DFT results

formula; symmetry; case; theory; remark; result
IrRhZnAl; F4̄3m, cubic; -; HSEsol+SOC; -; wavenumber of the lowest-lying optical phonon at the Brillouin zone centre (negative if imaginary) 192.1 cm^-1
Lu3InS; Pm-3m; -; hybrid DFT (HSE06); -; theoretical E_gap 0.00 eV
CaLa₂GeN; P4/mmm, tetragonal; on the lattice of CaLa2SnN; DFT (r2SCAN); -; "average nearest-neighbor distance 2.718 Å; mean distance d_avg of the 12 nearest atoms from the Ge site 3.567 Å"
BaSrCu₃O₅; Amm2, orthorhombic; -2% biaxial strain in the (001) plane; hybrid DFT (HSE06); -; V/N 14.7 A^3/atom
Cd2SnSiAs4; I-42m; +2.4% uniaxial strain along [100]; DFT (r2SCAN); without LO-TO splitting; highest Γ-point phonon frequency 385 cm^-1
YPt; Cmcm, orthorhombic; -; SevenNet-l3i5 (machine-learned potential); -; wavenumber of the lowest-lying optical phonon at the Brillouin zone centre (negative if imaginary) 60.33 cm^-1
NbW₂C₂; R3̄m, rhombohedral; -; DFT (PBEsol); without LO-TO splitting; highest Γ-point phonon frequency 675 cm^-1
MgZrSe2; P63/mmc; -; DFT (PBEsol); -; V/N 19.8 A^3/atom
Mg₆Ir₂Rh; P3̄m1, trigonal; -; PET-OMAD-S (machine-learned potential); -; bulk modulus B 90 GPa
Zr₂As₂TeSe; Imm2, orthorhombic; -; DFT (PBEsol); -; electronic density of states near the Fermi level (within about 0.4 eV) 0.182 states/eV per atom
Mg₄PdIn; I422, tetragonal; -; DFT (r2SCAN); -; V/N 20.9 A^3/atom
Sc2Zn2Sn; Cmmm; -; hybrid DFT (HSE06); -; "electronic density of states near the Fermi level (within about 0.2 eV) 0.639 states/eV per atom; Hill shear modulus 44.97 GPa; Hill-averaged Young's modulus 113.3 GPa; VRH Poisson's ratio 0.260; longitudinal sound velocity vl (polycrystalline) 4.889 km s⁻¹; S-wave velocity of the polycrystalline material 2.784 km s⁻¹"
Ba₂CuO₃; Immm, orthorhombic; -; hybrid DFT (HSE06); -; electronic density of states near the Fermi level (within about 0.2 eV) 0.089 states/eV per atom
YScO₃ (yttrium scandate); Imma, orthorhombic; -; hybrid DFT (HSE06); doubtful: it includes the strain energy of another functional's geometry; formation energy -3.70 eV/atom
LaScSb; I4/mmm, tetragonal; -; r2SCAN-L; -; theoretical E_gap 0.00 eV
ScGaAu₂O₆; P2/m, monoclinic; -; DFT (r2SCAN); -; "unit-cell edge length a 6.307 Å; unit cell dimension b 3.067 Å; c-axis lattice parameter 6.463 Å; density 8.244 g/cm^3; average nearest-neighbor distance 1.985 Å; lattice angle β of the conventional cell 103.1 degrees"
Ga₄BiSb₃; P4̄3m, cubic; -; MS2; doubtful: it includes the strain energy of another functional's geometry; GaSb–GaBi mixing energy (F4̄3m endmembers as reference) 5.981 meV/atom
VAu₄; I4/mmm, tetragonal; -; DFT (r2SCAN); -; electronic density of states near the Fermi level (within about 0.2 eV) 0.618 states/eV per atom
Hf3Al2B4; R32; -0.8% uniaxial strain along [1-100]; DFT (PBEsol); -; "electronic density of states near the Fermi level (within about 0.2 eV) 0.129 states/eV per atom; strain energy 0.704 meV/atom; uniaxial stress σ (positive in tension) -2.327 GPa"
AgAlSiSe₄; I4̄, tetragonal; -; DFT (r2SCAN); -; "density 4.453 g/cm^3; average nearest-neighbor distance 2.356 Å; unit-cell edge length a 5.976 Å; c-axis lattice parameter 9.997 Å; mean distance d_avg of the 2 nearest atoms from the Se site 2.345 Å"
La₂GeMoO₈; I4̄, tetragonal; +2.4% biaxial strain in the (001) plane, other dimensions held; revM06; -; theoretical E_gap 5.98 eV
In₂AlAs₃; C222₁, orthorhombic; on the lattice of In2AlP3; hybrid DFT (HSE06); -; theoretical E_gap 1.84 eV
Y₂ZnNi₃; R3̄m, rhombohedral; -; hybrid DFT (HSE06); -; electronic density of states near the Fermi level (within about 0.2 eV) 0.449 states/eV per atom
Ti2Au2Cu2InAl; P-4m2; -; PET-OMat-S (machine-learned potential); without LO-TO splitting; highest Γ-point phonon frequency 265 cm^-1